Formula; Space group; System; observed; Functional; Remark; Surface energy per unit area [J/m^2]
PbCdSeTe(11-20) surface; R3m, No. 160; 6.5 Å thick film; -; WC; doubtful: it includes the strain energy of another functional's geometry; 0.3
ordered Cd0.5Hg0.5S0.5Se0.5(11-20) surface; R3m, No. 160; 6.4 Å thick film; -; PBE+D3; -; 0.5
platinum palladium fluoride (PtPdF8); C2, No. 5; (100) face, 10.1 Å thick film; -; PBE; -; 0.4
cesium potassium tin chloride (CsKSnCl6); F-43m, No. 216; (110) face, 14.9 Å thick film; -; LDA; doubtful: it includes the strain energy of another functional's geometry; 0.1
Au; Im-3m; (110) surface, 4.7 Å film; Au (Fm-3m): mean surface energy = 1.35 J/m²; MACE-MPA-0 (machine-learned potential); -; 0.8
MgZn2O3; Imm2; (010) surface, 4.8 Å film; -; r2SCAN; -; 1.2
NiAgAl2 intermetallic; R-3m, No. 166; (11-20) face, 7.0 Å thick film; -; r2SCAN+rVV10; doubtful: it includes the strain energy of another functional's geometry; 1.6
GaAl2P3; Imm2; (100) surface, 3.9 Å film; -; WC; doubtful: it includes the strain energy of another functional's geometry; 0.8
Mo3Al intermetallic; Immm, No. 71; (010) face, 8.8 Å thick film; -; PBEsol; -; 2.7
chalcopyrite ZnSnAs2; I-42d; (110) surface, 6.2 Å film; -; r2SCAN; -; 0.7
NbMo2 intermetallic; P-3m1, No. 164; (0001) face, 8.4 Å thick film; -; PET-OMAD-S (machine-learned potential); -; 3.3
Au2Cu; P-3m1; (0001) surface, 19.9 Å film; -; EAM (force field); -; 1.2